{"compound": "Al5Ti4", "space_group": "I4/mmm", "system": "neutral aluminum vacancy (next to 6 Al and 6 Ti), 27-atom simulation cell, Al-rich chemical potentials", "method": "r²SCAN+rVV10", "formation energy [eV]": 2.3}
{"compound": "Cd2Hg2STe3", "space_group": "P1", "system": "neutral mercury vacancy (next to 2 S and 2 Te), vs. pure elements, 32 atoms/cell", "method": "DFT (PBEsol)", "formation energy [eV]": 1.8}
{"compound": "Cu3Si2", "space_group": "R-3m", "system": "neutral copper vacancy (next to 6 Cu and 6 Si), 35-atom simulation cell, Si-rich chemical potentials", "method": "r²SCAN+D4", "formation energy [eV]": 0.7}
{"compound": "SSe2TeW2", "space_group": "P3m1", "system": "neutral selenium vacancy (site 1 of 2), vs. pure elements, 24 atoms/cell", "method": "optB88-vdW", "remark": "doubtful: it includes the strain energy of another functional's geometry", "formation energy [eV]": 2.7}
{"compound": "zinc titanium nitride", "space_group": "I-42d", "system": "neutral titanium vacancy, vs. pure elements, 40 atoms/cell", "method": "DFT (LDA)", "remark": "doubtful: it includes the strain energy of another functional's geometry", "formation energy [eV]": 11.9}
{"compound": "NbO4V", "space_group": "P-6m2", "system": "neutral oxygen vacancy (4-fold site), vs. pure elements, 24 atoms/cell", "method": "rVV10", "formation energy [eV]": 2.2}
{"compound": "As5B3Ga3N", "space_group": "P2", "system": "neutral nitrogen interstitial, vs. pure elements, 24 atoms/cell", "method": "r²SCAN+rVV10", "remark": "doubtful", "formation energy [eV]": 0.4}
{"compound": "V2Pd", "space_group": "Fd-3m", "system": "neutral Pd vacancy, 24-atom cell, V-rich", "method": "DFT (PBEsol)", "formation energy [eV]": 3.8}
{"compound": "NbRh2Ru4Ta", "space_group": "Pmm2", "system": "neutral niobium vacancy, vs. pure elements, 32 atoms/cell", "method": "DFT (r2SCAN)", "formation energy [eV]": 4.6}
{"compound": "Ga2Sc3Zn", "space_group": "P4/mmm", "system": "neutral gallium-on-zinc antisite, vs. pure elements, 24 atoms/cell", "method": "PET-OMAD-S (machine-learned potential)", "formation energy [eV]": -0.5}
{"compound": "Al2GaInP4", "space_group": "P222_1", "system": "neutral indium vacancy, vs. pure elements, 32 atoms/cell", "method": "SCAN", "remark": "doubtful: it includes the strain energy of another functional's geometry", "formation energy [eV]": 4.5}
{"compound": "AlAsCa2Ge", "space_group": "P-1", "system": "neutral arsenic vacancy, vs. pure elements, 30 atoms/cell", "method": "optB86b-vdW", "remark": "doubtful: it includes the strain energy of another functional's geometry", "formation energy [eV]": 2.9}
{"compound": "Au2Cu4Pt3", "space_group": "C2/m", "system": "neutral platinum vacancy (next to 3 Au, 6 Cu and 3 Pt), vs. pure elements, 36 atoms/cell", "method": "DFT (PBEsol)", "formation energy [eV]": 1.1}
{"compound": "Ca6Se8Y", "space_group": "Fm-3m", "system": "neutral selenium vacancy (5-fold site), vs. pure elements, 30 atoms/cell", "method": "DFT (PBEsol)", "formation energy [eV]": 0.8}
{"compound": "Au6MgPt", "space_group": "C2/m", "system": "neutral gold-on-platinum antisite, vs. pure elements, 32 atoms/cell", "method": "AM05", "remark": "doubtful: it includes the strain energy of another functional's geometry", "formation energy [eV]": 0.0}
{"compound": "LaInO3", "space_group": "P21/m", "system": "neutral La vacancy, 30-atom cell, from the pure elements", "method": "r²SCAN+D3(BJ)-ATM", "remark": "doubtful: it includes the strain energy of another functional's geometry", "formation energy [eV]": 14.4}